1. N(CH<sub>3</sub>)<sub>2</sub>* → CH<sub>3</sub>NCH<sub>2</sub>* + H* on Ru(0001): rev-vdW-DF2 (remark: this method missed its lab check) forward activation barrier from the adsorbed reactant 0.41 eV
2. ring cleavage of surface-bound cyclo[CCCH(O)CHCHCH] to give the open-chain species CHCHCHCCCHO* on Rh(211): r2SCAN+rVV10//rev-vdW-DF2 (remark: the same calculation in rev-vdW-DF2 missed its lab check; the slab's lower magnetic state isn't used) forward activation barrier from the adsorbed reactant 0.97 eV
3. the reaction CH3NH* → CH3N* + H* on Mo(111): RPBE//rev-vdW-DF2 forward activation barrier from the adsorbed reactant 1.07 eV
4. the reaction Ir(C2H4)(CO)3* → Ir(CO)3* + C2H4* on Ir(111): r2SCAN+rVV10//rev-vdW-DF2 (remark: the same calculation in rev-vdW-DF2 missed its lab check; a ligand is bound by another atom than usual; an earlier saddle may be higher) forward activation barrier from the adsorbed reactant 1.05 eV